| Compound | Space group | Case | Functional | Remark | Result |
|---|---|---|---|---|---|
| amorphous indium gallium zinc oxide with an atomic ratio of In:Ga:Zn = 5:1:6 | - | Zn atom (bonded to 4 O; 3.39 Å from the defect) at an O vacancy holding one H (charge -1; as H on metal; the missing O was bonded to 4 In; nearest metals In at 1.7 Å, In at 2.2 Å, In at 2.3 Å, In at 2.6 Å and In at 3.7 Å) | r²SCAN | such values missed their lab check; a learned potential made the glass; it may ionize in a larger cell; metals trap two of the electrons, and in HSE06 such forms are almost never as stable as charge +1 | zinc-67 quadrupolar coupling C_Q 13.5 MHz; quadrupolar asymmetry parameter ηQ 0.47 |
| monoclinic (P21/c) ZrO2 with Mg on 3.12% of the cation sites and compensating vacancies on 1.56% of the O sites | - | clamped to the polar phase's (001) plane at 0% biaxial strain, in its own lowest orientation, one quasi-random Zr31MgO63 cell | r2SCAN+rVV10 | - | average Bader charge of Mg 1.77 e; average Bader charge of Zr 2.68 e; average Bader charge of O -1.34 e |
| Ga2O3 in the amorphous state | - | O atom (neighbours Ga at 1.85 Å (which has 4 O), Ga at 1.92 Å (3 O), Ga at 1.92 Å (5 O); 3.23 Å from the defect) at an O vacancy (charge +1; the missing O was bonded to 2 Ga; nearest metals Ga at 1.7 Å, Ga at 1.9 Å, Ga at 3.0 Å, Ga at 3.5 Å and Ga at 3.6 Å) | r²SCAN | a learned potential made the glass; this form is never the stable one in HSE06 | spin-up minus spin-down s-electron count in the atomic PAW sphere 0.007 electrons; p-projected spin density integrated over the atomic PAW sphere 0.057 electrons |
| cubic boron arsenide | - | Zr on the B site, +1 charge state, Zr displaced from the lattice site on relaxation, without phonon–carrier scattering | HSE06 (partly with r2SCAN force constants) + T-matrix and Boltzmann transport | the same calculation in r2SCAN missed its lab check on dopants that give free carriers; rough, as it's largely extrapolated to long waves; from a small supercell, whose images affect the defect strongly | κph (T = 300 K, n_def = 1 × 10²¹ cm⁻³) 36.2 W/m-K |
| Mo5Ge3 | I4/mcm | r2SCAN-optimized geometry | r2SCAN + SOC | - | a-axis ρ₀λ figure of merit in the constant-mean-free-path approximation 19.0 ×10⁻¹⁶ Ω m²; (ρ₀λ)_c, constant mean free path 14.5 ×10⁻¹⁶ Ω m²; resistivity-mean free path product ρλ in the constant-λ approximation (from the orientationally averaged conductivity) 17.2 ×10⁻¹⁶ Ω m² |
| Al_i in amorphous Si4O5N2 | - | q = +1, average of the lowest-energy sites of the cells | r²SCAN | a learned potential made the glass | Al Bader charge 2.57 e; total spin moment M_tot 0 μ_B |
| fluorinated monoclinic HfO2(-111), with 18.3 F per nm² | - | reaction Hf(C2H5)2* + 2 F* → Hf vacancy + HfF2(C2H5)2(g) at a top Hf atom (originally bonded to already come out onto the surface, 6.3 Å from its site, and has 6 F), in a rebuilt form of the surface, 1.31 nm² cell | r2SCAN+rVV10 | not checked against measurements; the surface has many rebuilt forms, and lower ones may exist; the surface is metastable, as it has a lower form | energy to desorb the etch product 2.78 eV |
| Si(100)-(2×1), with one F on each dimer atom | - | etch step (*Si)2(*SiF)Si• + CH3F(g) → (*Si)2(*SiF)SiF + CH3(g) (the dangling bond taking F from CH3F), 1.18 nm² cell | HSE06-D3(BJ)//r2SCAN+rVV10 with a ωB97M-V cluster correction | not checked against measurements | E_ads before reaction (negative = bound) -0.39 eV; reaction energy ΔE = E(separated products) − E(separated reactants) -0.85 eV; reaction energy to the adsorbed products, referenced to the separated reactants, excluding desorption -1.00 eV; desorption energy (E_des) of the gas-phase product 0.15 eV |
| layered hexagonal (held flat) Al0.83Sc0.17N with O on 6.25% of the anion sites and compensating vacancies on 2.08% of the cation sites | - | stress-free, one quasi-random Al39Sc8N45O3 cell | HSE06 on r2SCAN+rVV10 geometries | not checked against measurements | valence-band-edge shift from the wurtzite phase, referenced to the anions 0.96 eV; conduction band minimum relative to that of the wurtzite phase, anion-aligned -0.21 eV |
| α-cristobalite SiO2(101) surface with 4.9 single silanol groups per nm² | - | C atom (in C9H23HfN2O; bonded to H, O and 2 C) of the adsorbed product of the step O-Hf(NEtMe)3* + iPrOH → O-Hf(NEtMe)2(OiPr)* + HNEtMe (earlier: Hf(NEtMe)4 binds at O-H and loses NEtMe as HNEtMe), θ = 0.61 nm⁻² | r2SCAN ΔSCF on r2SCAN+rVV10 geometries | its lab check passed, but had no case like this; the product may have lower forms | C 1s binding energy (referenced to the vacuum level of the adsorbate-free surface, calibrated to one measured line) 291.74 eV |
| clean NiAl(110) slab | - | C atom (bonded to 3 H and Al; one of 2 alike) of intact adsorbed AlHMe2, θ = 1.08 nm⁻² | r2SCAN on r2SCAN+rVV10 geometries | partly dissociated, with a bond stretched by over 18% | net Bader charge of the carbon atom in the ground state -0.74 e; Bader charge of C with the core hole (hole charge included) -1.35 e; number of electrons gained by the adsorbate on core-hole formation from Bader analysis, which overestimates the charge transfer 0.41 |
| aminated monoclinic HfO2(001), with 3.8 bridging NH2 and 3.8 bridging OH per nm² | - | reaction N-H* + HfCl4 → N-HfCl3* + HCl (first ligand exchange), 1.06 nm² surface cell | transition-state theory on RPBE//r2SCAN+rVV10 | r2SCAN+rVV10 missed its lab check on barriers; other bonds change too; the products lie above the transition state | log10 of the rate constant in s⁻¹ from the adsorbed state at 100 °C -10.5; log10 of the rate constant in s⁻¹ from the adsorbed state at 200 °C -5.5; log10 of the rate constant in s⁻¹ from the adsorbed state at 300 °C -2.3; log10 of the rate constant in s⁻¹ from the adsorbed state at 400 °C 0.0 |
| a-Al2O3 with 7.2 OH/nm² | - | etch step *Al + *OH + HCl(g) + H2O(g) → *Al-Cl + H2O(g) + H2O(g) (HCl turning OH into H2O, with H2O as the proton's relay), 1.11 nm² surface cell | r2SCAN+rVV10 | not checked against measurements; one patch of a glass that a learned potential made; other bonds change too; the surface is metastable, as it has a lower form | reaction energy ΔE = E(separated products) − E(separated reactants) -0.45 eV; reaction energy to the adsorbed products, referenced to the separated reactants, excluding desorption -1.72 eV; desorption energy (E_des) of both product molecules 1.27 eV |
| the gas-phase silylation SiF4 + SiH4 → SiH3SiF3 + HF | - | - | CCSD(T)//ωB97X-D3(BJ) | not checked against measurements | ΔrH(298 K) 160.8 kJ mol⁻¹ |
| removal of one neutral chlorine atom from gaseous AlCl3(C2H4)⁻ to leave AlCl2(C2H4)⁻ | - | - | ωB97M-V//ωB97X-D3(BJ) | not checked against measurements | dissociation energy D_0 4.15 eV |
| bare (100) facet of NiO | - | etch step *Ni + *OH + HBr(g) → *Ni-Br + H2O(g) (HBr turning OH into H2O; once the site has reacted with 1 HBr), 1.38 nm² surface cell | ωB97M-V//r2SCAN+rVV10 | not checked against measurements; a barrierless path may exist; no Hubbard U | activation energy from the adsorbed state 0.92 eV; ETS relative to the separated reactants 0.35 eV; reverse activation energy from the adsorbed products 0.15 eV |
| Ta solute at the Σ5(210)[001] STGB in fcc Ir | - | Ir-site substitution, d = 1.8 Å from the GB plane, GB area per solute 0.83 nm² | r²SCAN | this method missed its lab check | solute binding energy relative to a substitutional site in bulk Ir, negative if bound -0.06 eV |
| carbon (C) | Fd-3m | Al substitutional, defects of charge -1 at 1 × 10²⁰ cm⁻³, no scattering by free electrons or holes | PBEsol (partly with r2SCAN force constants) + T-matrix and Boltzmann transport | the same calculation in r2SCAN missed its lab check on dopants that give free carriers | κph at 300 K for a 20 nm phonon-boundary scattering length 63.2 W/m-K; κph at 300 K for a 100 nm phonon-boundary scattering length 169 W/m-K; κph at 300 K for a 1000 nm phonon-boundary scattering length 364 W/m-K |
| otherwise clean mixed-dimer GaP(001)-(2×4) surface | - | reaction H2(g) + CH3* → H* + CH4(g) (exchange with a surface group; the molecule's H atom bonds to the surface group's C atom, and the rest of the molecule stays on the surface) at a surface Ga atom, with an H-terminated P neighbour, 2.36 nm² supercell | rev-vdW-DF2//r2SCAN+rVV10 | not checked against measurements | activation energy from the adsorbed state 1.78 eV; TS energy vs. separated reactants 1.72 eV; reverse activation energy from the adsorbed products 2.18 eV; effective energy barrier including the desorption step (largest climb from any state to any later state) 1.78 eV |
| low-density amorphous InGaZnO4 (4.75 g/cm³) | - | In atom (bonded to 4 O; 2.66 Å from the defect) at an O vacancy holding two H (charge +2; as one H on metal and a hydroxyl; the missing O was bonded to 1 In and 3 Zn; nearest metals Zn at 1.9 Å, In at 1.9 Å, Zn at 2.0 Å, Zn at 3.1 Å and Zn at 3.2 Å) | LAK on r2SCAN geometries | such values missed their lab check, which had only other elements; a learned potential made the glass | ¹¹⁵In NMR quadrupolar coupling parameter C_Q -230 MHz |
| amorphous gallium zinc oxide with an atomic Ga:Zn ratio of 1:1 | - | Ga atom (bonded to 4 O; 3.84 Å from the defect) at an O vacancy holding one H (charge +1; as H on metal; the missing O was bonded to 3 Ga; nearest metals Ga at 1.7 Å, Ga at 2.0 Å, Ga at 2.7 Å, Zn at 3.2 Å and Zn at 3.2 Å) | LAK on r2SCAN geometries | such values missed their lab check; a learned potential made the glass | C_Q(⁷¹Ga) 18.8 MHz |
| clean (111) facet of Cu | - | reaction [CH3O3S]* + Ru(tmm)(CO)3 → [CH3O3S]Ru(tmm)(CO)2* + CO (Ru(tmm)(CO)3 = tricarbonyl(trimethylenemethane)ruthenium) at a full inhibitor layer of methanesulfonic acid (bound by MeSO3H → CH3SO3* + ½ H2; 5.4 per nm²), less one molecule per cell,, 1.48 nm² slab cell, gas phase at 10 Pa | transition-state theory on rev-vdW-DF2//r2SCAN+rVV10 | not checked against measurements; the reference layer relaxed to a lower form; with estimated vibrations | Arrhenius activation energy for reaction from the adsorbed state (250 °C) 1.67 eV; base-10 logarithm of the unimolecular rate constant from the adsorbed state in s⁻¹ at 250 °C -3.0; log10 of the back-reaction rate constant in s⁻¹ at 250 °C 7.9; kB T² d ln k_des/dT for the gaseous product at 250 °C 0.29 eV; log10 of the rate coefficient for desorption of the gaseous product in s⁻¹ at 250 °C 11.2; log10 of the reactive sticking coefficient at 250 °C -17.4 |
| reaction SnCl4(OH2)(g) → SnCl4(g) + H2O(g) | - | - | PBE0-D3(BJ)//ωB97X-D3(BJ) | not checked against measurements | ΔE_diss(0 K) 0.25 eV |
| gas-phase dissociative electron attachment e⁻ + LaMeCl2 → LaCl2 + CH3⁻ | - | - | PBE0-D3(BJ)//ωB97X-D3(BJ) | not checked against measurements | thermochemical threshold at 0 K 2.78 eV |